| crystal | case | method | remark | result |
|---|---|---|---|---|
| aqueous cleavage of the Si-As bond of Si(OH)3-AsH2 (a cluster model of arsenic-doped silicon) by F⁻ | 3 additional explicit H₂O, etchant at 1 mol L⁻¹, associative reaction path | r²SCAN-D4/SMD//B3LYP-D4 | this method missed its lab check; in ωB97M-V/SMD it lies below a neighboring minimum, so is no barrier from that side | Gibbs free energy of TS2 (Si–As bond cleavage) relative to the separated reactants at 25 °C 22.1 kJ/mol |
| aqueous GeH(GeH₃)₂-H + OH⁻ reaction (Ge–H scission in a cluster model of Ge) | 2 additional explicit H₂O, etchant at 1 mol L⁻¹, associative reaction path | PBE0-D3(BJ)/SMD//B3LYP-D4 | this method missed its lab check; no saddle was found, so a constrained structure stands in for it | Gibbs free energy of TS2 (Ge–H bond cleavage) relative to the separated reactants at 25 °C 113.7 kJ/mol |
| the aqueous cleavage of the Si-F bond of SiH3-F by water | 3 further explicit waters, in pure water, associative path | ωB97M-V/C-PCM//B3LYP-D4 | this method missed its lab check; in ωB97M-V/SMD it lies below a neighboring minimum, so is no barrier from that side | G_rel of the 2nd TS (2 H transfers, T = 25 °C, zero at isolated reactants) 70.0 kJ/mol; Gibbs free energy of the third transition state (Si–F cleavage with 2 H transfers) relative to the separated reactants at 25 °C 71.5 kJ/mol |
| breaking of the Si-Sn bond in a cluster model of SiGeSn, Si(OH)₃-SnH₃, on reaction with F⁻ in the aqueous phase | 3 additional explicit H₂O, etchant at 1 mol L⁻¹, associative reaction path | ωB97M-V/SMD//B3LYP-D4 | this method missed its lab check; in ωB97M-V/SMD it lies below a neighboring minimum, so is no barrier from that side | Gibbs free energy of TS2 (Si–Sn bond cleavage) relative to the separated reactants at 25 °C 12.0 kJ/mol |
| reaction of the SiO₂ model cluster Si(OSiH₃)F₂-OSiH₃ with two molecules of HF in water that breaks the Si–O bond | 1 M pre-complexed etchant, +3 explicit H2O, associative route | ωB97M-V/C-PCM//B3LYP-D4 | this method missed its lab check; in ωB97M-V/SMD it lies below a neighboring minimum, so is no barrier from that side | G_rel of the 2nd TS (2 H transfers, T = 25 °C, zero at isolated reactants) 49.8 kJ/mol |
| the aqueous cleavage of the Si-Si bond of SiH3-SiH3 (a cluster model of silicon) by F⁻ | 3 further explicit waters, etchant at 1 mol/L, associative path | LC-ωPBE-D3(BJ)/SMD//B3LYP-D4 | this method missed its lab check; no saddle was found, so a constrained structure stands in for it; in ωB97M-V/SMD it lies below a neighboring minimum, so is no barrier from that side | ΔG_TS2 (Si-Si breaking, T = 25 °C, relative to the free reactants) 105.0 kJ/mol |
| aqueous-phase Si–O bond scission by HF + H₃O⁺ in the SiO₂ model cluster Si(OSiH₃)₂Cl-OSiH₃ | 1 M pre-complexed etchant, +3 explicit H2O, associative route | ωB97M-V/SMD//B3LYP-D4 | this method missed its lab check; in ωB97M-V/SMD it lies below a neighboring minimum, so is no barrier from that side | G(TS2) − G(separated reactants) for H transfer at 25 °C 49.9 kJ/mol; free energy of the third transition state (Si-O bond breaking) with respect to the isolated reactants at 25 °C 47.4 kJ/mol |
| the aqueous cleavage of the Si-N bond of Si(NH2)3-NHSi(NH2)3 (a cluster model of silicon nitride) by HF2⁻ | 3 further explicit waters, etchant at 1 mol/L, associative path | LC-ωPBE-D3(BJ)/SMD//B3LYP-D4 | this method missed its lab check; in ωB97M-V/SMD it lies below a neighboring minimum, so is no barrier from that side | G(TS2) − G(separated reactants) for H transfer at 25 °C 17.9 kJ/mol |
| GeH₂(GeH₃)–OH + HF reaction in water (Ge–O cleavage, cluster model of Ge) | 3 additional explicit H₂O, etchant at 1 mol L⁻¹, associative reaction path | LC-ωPBE-D3(BJ)/SMD//B3LYP-D4 | this method missed its lab check; no saddle was found, so a constrained structure stands in for it | Gibbs free energy of TS2 (Ge–O bond cleavage) relative to the separated reactants at 25 °C 16.1 kJ/mol |
| aqueous cleavage of the Sb-O bond of Sb(OH)2-OSb(OH)2 (a cluster model of the native oxide of a III-V compound of Sb) by HF with H3O⁺ | 1 M pre-complexed etchant, +3 explicit H2O, associative route | PBE0-D3(BJ)/SMD//B3LYP-D4 | this method missed its lab check; in ωB97M-V/SMD it lies below a neighboring minimum, so is no barrier from that side | G(TS2) − G(separated reactants) for H transfer at 25 °C -13.8 kJ/mol |
| HF₂⁻-mediated Ge–Si bond scission in the SiGe model cluster GeH(SiH₃)F-SiH₃ in water | 3 additional explicit H₂O, etchant at 1 mol L⁻¹, associative reaction path | LC-ωPBE-D3(BJ)/SMD//B3LYP-D4 | this method missed its lab check; no saddle was found, so a constrained structure stands in for it | Gibbs free energy of TS2 (Ge–Si bond cleavage) relative to the separated reactants at 25 °C 161.8 kJ/mol |
| rupture of the Si–N bond of Si(NH₂)₂F-NHSiH₃ (a molecular model of silicon nitride) by a water molecule aided by the H₂PO₄⁻ anion under aqueous conditions | 3 additional explicit H₂O, etchant at 1 mol L⁻¹, associative reaction path | r²SCAN-D4/SMD//B3LYP-D4 | this method missed its lab check; in ωB97M-V/SMD it lies below a neighboring minimum, so is no barrier from that side | G(TS2) − G(separated reactants) for H transfer at 25 °C 6.0 kJ/mol; G_rel of the 3rd TS (H transfer, T = 25 °C, zero at separated reactants) -11.2 kJ/mol; Gibbs energy of the sixth transition state relative to the separated reactants (H transfer, 25 °C) -34.7 kJ/mol |
| Si–O bond cleavage in Si(OSiH₃)₃-OH (SiO₂ cluster model) by HF with H₃PO₄ in aqueous solution | 1 M pre-complexed etchant, +3 explicit H2O, associative route | ωB97M-V/SMD//B3LYP-D4 | this method missed its lab check; in ωB97M-V/SMD it lies below a neighboring minimum, so is no barrier from that side | G(TS2) − G(separated reactants) for H transfer at 25 °C 39.5 kJ/mol; TS3 Gibbs energy vs. free reactants (2 H transfers, 25 °C) 37.5 kJ/mol |
| attack of aqueous HF₂⁻ on the SiGe cluster model Si(GeH₃)(SiH₃)(OH)-SiH₃ with cleavage of the Si–Si bond | 3 additional explicit H₂O, etchant at 1 mol L⁻¹, associative reaction path | PBE0-D3(BJ)/SMD//B3LYP-D4 | this method missed its lab check; no saddle was found, so a constrained structure stands in for it | ΔG_TS2 (Si-Si breaking, T = 25 °C, relative to the free reactants) 78.9 kJ/mol |
| aqueous cleavage of the Si-O bond of Si-OH at a corner of the cage Si4O6, whose other corners bear H (a cluster model of SiO2) by HF with H3O⁺ | 1 M pre-complexed etchant, +3 explicit H2O, associative route | r²SCAN-D4/SMD//B3LYP-D4 | this method missed its lab check; in ωB97M-V/SMD it lies below a neighboring minimum, so is no barrier from that side | G(TS2) − G(separated reactants) for H transfer at 25 °C 30.7 kJ/mol |
| the aqueous cleavage of the Si-N bond of Si(OH)3-NH2 (a cluster model of silicon nitride) by acid hydrolysis with H3O⁺ | 3 further explicit waters, etchant at 1 mol/L, associative path | r²SCAN-D4/SMD//B3LYP-D4 | this method missed its lab check; in ωB97M-V/SMD it lies below a neighboring minimum, so is no barrier from that side | G(TS2) − G(separated reactants) for H transfer at 25 °C -14.8 kJ/mol |